Computed values

BiTaO4 (P-1), Ru substituting for Bi (site 2 of 2), 1 in 4
functional: revTPSS
total spin moment ms of the cell: 3 μ_B
largest local magnetic moment (spin contribution): 2.309 μ_B

ZrFe2Si (Fm-3m), neutral Fe-on-Si antisite, 32-atom cell
functional: OFR2
remark: doubtful: the moment doesn't fit the electron count, so bands are partly filled on this k-mesh
total spin moment ms of the cell: 4.972 μ_B
largest local magnetic moment (spin contribution): 3.055 μ_B

2H-VSe2, neutral Se self-interstitial, 24-atom cell
functional: N12
total spin moment ms of the cell: 0.009 μ_B
largest local magnetic moment (spin contribution): 0.001 μ_B

pyrochlore-type In2Si2O7, Ga substituting for Si, 1 in 8
functional: DFT-PBEsol
total spin moment ms of the cell: 0.999 μ_B
largest local magnetic moment (spin contribution): 0.084 μ_B

AgCd2AlTe4 (I-42m), Bi substituting for Te, 1 in 16
functional: TASK
total spin moment ms of the cell: 1.003 μ_B
largest local magnetic moment (spin contribution): 0.312 μ_B

LiBa2CuP2 (P-6m2), Zn substituting for Li, 1 in 4
functional: DFT-PBEsol
remark: doubtful
total spin moment ms of the cell: 0.247 μ_B
largest local magnetic moment (spin contribution): 0.013 μ_B

Sr3As2 (C2/m), Ge substituting for As, 1 in 14
functional: r2SCAN+rVV10
total spin moment ms of the cell: 1 μ_B
largest local magnetic moment (spin contribution): 0.441 μ_B

stannite-type Cu2CdSnS4, Te substituting for Cu, 1 in 8
functional: DFT (LDA)
remark: doubtful
total spin moment ms of the cell: 0.405 μ_B
largest local magnetic moment (spin contribution): 0.070 μ_B

NaLa2C3O9F (P-6m2), P substituting for O (3-fold site), 1 in 27
functional: DFT-PBEsol
total spin moment ms of the cell: 1 μ_B
largest local magnetic moment (spin contribution): 0.218 μ_B

Mg11MnB4N12 (Amm2), far pair
functional: r2SCAN+rVV10
total spin moment ms of the cell: 10 μ_B
largest local magnetic moment (spin contribution): 3.934 μ_B

Sn2Pt2S5Se3 (Pm), P substituting for S (site 2 of 5), 1 in 10
functional: r2SCAN+D3(BJ)
total spin moment ms of the cell: 1 μ_B
largest local magnetic moment (spin contribution): 0.324 μ_B

HoOH (F-43m), N substituting for O, 12.5% N
functional: PBEsol+U
total spin moment ms of the cell: 31 μ_B
largest local magnetic moment (spin contribution): 3.930 μ_B

CoSb2O3Br2, F substituting for O (site 2 of 2) in a sheet, 1 in 12
functional: DFT (r2SCAN)
remark: not the ground state
total spin moment ms of the cell: 11 μ_B
largest local magnetic moment (spin contribution): 2.519 μ_B

Li3NbO4 (I-43m), Sn substituting for Nb, 1 in 4
functional: DFT-PBEsol
total spin moment ms of the cell: 0.999 μ_B
largest local magnetic moment (spin contribution): 0.163 μ_B

Na3InCl6 (R3), Hg substituting for Na (site 3 of 3), 1 in 9
functional: PBEsol+D3(BJ)
remark: doubtful: the moment doesn't fit the electron count, so bands are partly filled on this k-mesh
total spin moment ms of the cell: 0.778 μ_B
largest local magnetic moment (spin contribution): 0.383 μ_B

cotunnite HfO2 (Pnma), In substituting for Hf, 1 in 8
functional: r2SCAN+rVV10
total spin moment ms of the cell: 0.968 μ_B
largest local magnetic moment (spin contribution): 0.107 μ_B

Al4TiGeO10 (Amm2), neutral Ti-on-Al antisite defect (site 2 of 2), 48-atom cell
functional: DFT-PBEsol
total spin moment ms of the cell: 1 μ_B
largest local magnetic moment (spin contribution): 0.365 μ_B

Na3LiWO5 (P-1), neutral W-on-Na antisite defect (site 2 of 3), 40-atom cell
functional: DFT-PBEsol
total spin moment ms of the cell: 0.999 μ_B

B4 MgSe, Ag substituting for Mg, 1 in 24
functional: DFT-PBEsol
total spin moment ms of the cell: 1 μ_B
largest local magnetic moment (spin contribution): 0.237 μ_B

akimotoite (MgSiO3) (R-3), Au substituting for Si, 1 in 8
functional: DFT-PBEsol
total spin moment ms of the cell: 1 μ_B
largest local magnetic moment (spin contribution): 0.354 μ_B

WMo3Se4Te4 (Pmm2), In substituting for Mo (site 3 of 3), 1 in 6
functional: DFT (r2SCAN)
remark: doubtful: the moment doesn't fit the electron count, so bands are partly filled on this k-mesh
total spin moment ms of the cell: 1.401 μ_B
largest local magnetic moment (spin contribution): 0.524 μ_B

Cd2AlBiO6 (R3), neutral Bi vacancy defect, 40-atom cell
functional: r2SCAN+D3(BJ)-ATM
total spin moment ms of the cell: 5 μ_B
largest local magnetic moment (spin contribution): 0.674 μ_B

zincblende InN, Pt substituting for In, 1 in 27
functional: DFT (r2SCAN)
remark: doubtful: the run may have ended in a false, metastable or unconverged electronic or spin state
total spin moment ms of the cell: 1 μ_B
largest local magnetic moment (spin contribution): 0.436 μ_B

Mg3BN3 (P6_3/mmc), Ru substituting for Mg (4-fold site), 1 in 18
functional: vdW-DF2
total spin moment ms of the cell: 2 μ_B
largest local magnetic moment (spin contribution): 1.393 μ_B